* HfAg₂Zn [Fm3̄m]: HSE06 computed band gap 0.00 eV
* Heusler ScCu₂In [Fm3̄m], ε_biax = -2% in the (001) plane: LDA computed band gap 0.00 eV